Computed values

* Ir2CaO5 [P-1, no. 2]: r2SCAN meta-GGA crystal density 7.96 g cm⁻³, cohesive energy of the solid 5.26 eV atom⁻¹
* LuZrO3F [Pc]: r2SCAN meta-GGA cell volume per atom 12.1 Å³ per atom
* 2H-CuYO2 [P63/mmc, no. 194]: HSE06 hybrid DFT computed lowest direct bandgap 4.06 eV
* AlFe3Ti2 [Cmcm, no. 63]: r2SCAN meta-GGA crystal density 5.87 g cm⁻³, formation energy ΔE_cp relative to the most competing phases 30 meV per atom, cohesive energy of the solid 4.77 eV atom⁻¹, density of states at the Fermi level 0.53 per eV per atom